DFT results

DD-PBE0 on HSE06 geometries run on beta-silicon nitride [P63/m, #176], Cr substitutional on Si (CrSi), charge 0, spin 1, about Cs symmetry, nucleus: N with 2 Si at 1.73 Å and 1 Cr at 1.83 Å, 1.83 Å from the atom with the most spin finished: ¹⁴N isotropic hyperfine coupling constant = -5.73 MHz, nitrogen-14 anisotropic hyperfine parameter (A∥ − a)/2 = -0.56 MHz, ¹⁴N NQCC = -1.59 MHz, N↑ − N↓ in the atom's Voronoi cell = 0.011 electrons